{"compound": "ordered Ba0.5Sr0.5AgP", "space_group": "P-3m1, No. 164", "system": "for T = 300 K", "method": "r2SCAN+rVV10", "percentage ratio of third-order to harmonic forces under classical thermal sampling": 20, "Γ_4ph as a percentage of Γ_total for heat-carrying phonons": 12, "percentage of κ_lat carried by phonon coherences": 3}
{"compound": "Pt5AlP (platinum aluminum phosphide)", "space_group": "P4/mmm, No. 123", "system": "hole transport", "method": "r2SCAN + SOC", "remark": "The undoped crystal's own electrons and holes change the coefficient by 10 μV/K or more up to 10²⁰ per cm³ at 300 K, up to 10²¹ at 600 K and up to 10²¹ at 900 K, and the second set's often at heavier doping and lower temperature too. Those values, of which some even have their sign reversed, hang on the overlap, and on giving electrons and holes the same relaxation time. r2SCAN can close a real gap. HSE06 gives these bands no gap", "Seebeck coefficient S at T = 300 K and doping concentration 1e+18 cm⁻³ [uV/K]": -2, "Seebeck coefficient S at T = 300 K and doping concentration 1e+19 cm⁻³ [uV/K]": -2, "Seebeck coefficient S at T = 300 K and doping concentration 1e+20 cm⁻³ [uV/K]": -1, "Seebeck coefficient S at T = 300 K and doping concentration 1e+21 cm⁻³ [uV/K]": 6}
{"compound": "sodium tetratungstate (Na2W4O13)", "space_group": "C2/m, No. 12", "method": "r2SCAN", "E_coh with spin-orbit coupling [eV per atom]": 5.97}
{"compound": "CaTiSi2O7", "space_group": "C2, No. 5", "system": "hole transport", "method": "HSE06 + SOC", "Seebeck coefficient S at T = 600 K and doping concentration 1e+18 cm⁻³ [uV/K]": 766, "Seebeck coefficient S at T = 600 K and doping concentration 1e+19 cm⁻³ [uV/K]": 568, "Seebeck coefficient S at T = 600 K and doping concentration 1e+20 cm⁻³ [uV/K]": 371, "Seebeck coefficient S at T = 600 K and doping concentration 1e+21 cm⁻³ [uV/K]": 184}
{"compound": "SrTiSi3O9", "space_group": "P-6c2, No. 188", "method": "r2SCAN", "average vibrational frequency of the strontium atoms [cm^-1]": 99, "average vibrational frequency of the titanium atoms [cm^-1]": 328, "average vibrational frequency of the silicon atoms [cm^-1]": 595, "average vibrational frequency of the oxygen atoms [cm^-1]": 508}
{"compound": "ZnAl10O16", "space_group": "R3m", "method": "r2SCAN", "Zn c-axis RMS displacement at 298 K [Å]": 0.067, "Zn RMS displacement ⊥ c at 298 K [Å]": 0.061, "Al c-axis RMS displacement at 298 K [Å]": 0.060, "Al RMS displacement ⊥ c at 298 K [Å]": 0.055, "O c-axis RMS displacement at 298 K [Å]": 0.063, "O RMS displacement ⊥ c at 298 K [Å]": 0.061}
{"compound": "perovskite strontium hafnium sulfide", "method": "r2SCAN", "optical permittivity ε_opt": 7.33, "ionic permittivity": 30.9, "refractive index n": 2.71, "optical birefringence": 0.069, "below-bandgap Fresnel reflectance": 0.212, "clamped-ion polarisability [Å³ per formula unit]": 18.9}
{"compound": "hafnium tungstate (HfW2O8)", "space_group": "P213, No. 198", "method": "r2SCAN", "per-axis rms displacement of Hf atoms from equilibrium at 298 K [Å]": 0.080, "per-axis rms displacement of W atoms from equilibrium at 298 K [Å]": 0.089, "per-axis rms displacement of O atoms from equilibrium at 298 K [Å]": 0.143}
{"compound": "In3ZrF7 (indium zirconium fluoride)", "space_group": "P1, No. 1", "method": "r2SCAN+rVV10 and r2SCAN", "Fröhlich polaron constant α of conduction electrons": 3.74, "conduction-band polaron binding energy [meV]": 122, "electron-polaron mass m_pol [m_e]": 1.5, "hole–LO-phonon Fröhlich coupling αh": 5.19, "polaron binding energy for holes [meV]": 173, "mean polar LO phonon energy [meV]": 31}
{"compound": "Ca2MgMnSe4", "space_group": "P2/m", "method": "r2SCAN", "average self-force constant of Ca [N/m]": 83, "average self-force constant of Mg [N/m]": 55, "average self-force constant of Mn [N/m]": 49, "average self-force constant of Se [N/m]": 86}
{"compound": "MgNH", "space_group": "P6/m", "method": "r2SCAN", "minimum N–H interatomic distance [Å]": 1.02, "minimum Mg–N interatomic distance [Å]": 2.08}
{"compound": "CdAl4O7", "space_group": "C2/c", "method": "r2SCAN", "optical permittivity ε_opt": 2.86, "ionic permittivity": 6.63, "refractive index n": 1.69, "optical birefringence": 0.041, "below-bandgap Fresnel reflectance": 0.066, "clamped-ion polarisability [Å³ per formula unit]": 13.4}
{"compound": "zirconium silicon telluride (ZrSiTe)", "space_group": "P4/nmm, No. 129", "method": "PBEsol + SOC", "total e–ph coupling constant": 0.09, "share of the total EPC constant due to the three lowest-frequency phonon branches [%]": 25, "superconducting transition temperature [K]": 0.00, "Tc^aniso [K]": 0.00, "phonon-enhanced Sommerfeld coefficient [mJ/(K² mol of formula units)]": 0.71, "electronic density of states N(EF) for both spin directions [per eV per atom]": 0.09}
{"compound": "BaSrSiS4", "space_group": "P21/m", "method": "r2SCAN+rVV10 and r2SCAN", "dominant Raman mode frequency [cm^-1]": 408, "strongest Raman peak area as % of total spectral area": 35, "Raman scattering efficiency of the most intense mode [×10⁻⁹ per cm per sr]": 320, "sum of the scattering efficiencies of all Raman lines [×10⁻⁹ per cm per sr]": 910, "⟨ε∞⟩": 4.46}
{"compound": "Ba3MgSb2O9", "space_group": "P-3m1, No. 164", "system": "for T = 300 K", "method": "r2SCAN", "lattice thermal conductivity κL in the a direction [W m-1 K-1]": 5.8, "lattice thermal conductivity along the b axis [W m-1 K-1]": 5.8, "LTC along the c-axis [W m-1 K-1]": 5.1}
{"compound": "NaPt2Se3 (sodium platinum selenide)", "space_group": "P63mc, No. 186", "method": "r2SCAN", "remark": "without LO-TO splitting", "highest Γ-point phonon frequency [cm^-1]": 227}
{"compound": "Ba5In2Al2IrO13Cl", "space_group": "P63/mmc", "method": "r2SCAN", "remark": "has imaginary modes; without LO-TO splitting", "highest Γ-point phonon frequency [cm^-1]": 1003}
{"compound": "ScNbNi2Sn2", "space_group": "R3m", "system": "electrons", "method": "r2SCAN + SOC", "remark": "The undoped crystal's own electrons and holes change the coefficient by 10 μV/K or more up to 10¹⁹ per cm³ at 600 K and up to 10²⁰ at 900 K, and the second set's often at heavier doping and lower temperature too. Those values hang on the gap, and on giving electrons and holes the same relaxation time. HSE06 gives these bands a gap of 0.60 eV", "Seebeck coefficient S at T = 300 K and doping concentration 1e+18 cm⁻³ [uV/K]": -624, "Seebeck coefficient S at T = 300 K and doping concentration 1e+19 cm⁻³ [uV/K]": -425, "Seebeck coefficient S at T = 300 K and doping concentration 1e+20 cm⁻³ [uV/K]": -230, "Seebeck coefficient S at T = 300 K and doping concentration 1e+21 cm⁻³ [uV/K]": -70}
{"compound": "AlZrSbO6", "space_group": "P42nm, No. 102", "method": "r2SCAN", "wavenumber of the highest-lying longitudinal polar phonon [cm^-1]": 808}
{"compound": "RbY2CuS4 (rubidium yttrium copper sulfide)", "space_group": "Cmcm, No. 63", "system": "hole transport", "method": "r2SCAN + SOC", "remark": "The undoped crystal's own electrons and holes change the coefficient by 10 μV/K or more up to 10¹⁸ per cm³ at 900 K, and the second set's often at heavier doping and lower temperature too. Those values hang on the gap, and on giving electrons and holes the same relaxation time. r2SCAN usually makes a gap too narrow. HSE06 gives these bands a gap of 1.98 eV", "peak τ-scaled power factor σS²/τ at 300 K [×10¹⁰ W/(m K² s)]": 7.2, "peak τ-scaled power factor σS²/τ at 600 K [×10¹⁰ W/(m K² s)]": 23, "peak τ-scaled power factor σS²/τ at 900 K [×10¹⁰ W/(m K² s)]": 35}
{"compound": "SrB2O4", "space_group": "P21/c", "system": "electrons", "method": "r2SCAN + SOC", "Seebeck coefficient S at T = 300 K and doping concentration 1e+18 cm⁻³ [uV/K]": -526, "Seebeck coefficient S at T = 300 K and doping concentration 1e+19 cm⁻³ [uV/K]": -335, "Seebeck coefficient S at T = 300 K and doping concentration 1e+20 cm⁻³ [uV/K]": -180, "Seebeck coefficient S at T = 300 K and doping concentration 1e+21 cm⁻³ [uV/K]": -65}
{"compound": "sodium arsenide (Na3As)", "space_group": "P63/mmc, No. 194", "system": "hole transport", "method": "r2SCAN + SOC", "remark": "The undoped crystal's own electrons and holes change the coefficient by 10 μV/K or more up to 10¹⁸ per cm³ at 600 K and up to 10¹⁹ at 900 K, and the second set's often at heavier doping and lower temperature too. Those values, of which some even have their sign reversed, hang on the gap, and on giving electrons and holes the same relaxation time. r2SCAN usually makes a gap too narrow. HSE06 gives these bands a gap of 0.66 eV", "peak τ-scaled power factor σS²/τ at 300 K under the constraint abs(S) ≥ 100 μV K⁻¹ [×10¹⁰ W/(m K² s)]": 12}
{"compound": "Sr3Y2O6 (strontium yttrium oxide)", "space_group": "I4/mmm, No. 139", "system": "hole transport", "method": "r2SCAN + SOC", "Seebeck coefficient S at T = 600 K and doping concentration 1e+18 cm⁻³ [uV/K]": 664, "Seebeck coefficient S at T = 600 K and doping concentration 1e+19 cm⁻³ [uV/K]": 467, "Seebeck coefficient S at T = 600 K and doping concentration 1e+20 cm⁻³ [uV/K]": 273, "Seebeck coefficient S at T = 600 K and doping concentration 1e+21 cm⁻³ [uV/K]": 133}
{"compound": "LaAgMo2O8", "space_group": "I-4", "method": "HSE06", "optical permittivity ε_opt": 4.11, "refractive index n": 2.03, "optical birefringence": 0.024, "below-bandgap Fresnel reflectance": 0.115, "clamped-ion polarisability [Å³ per formula unit]": 20.3}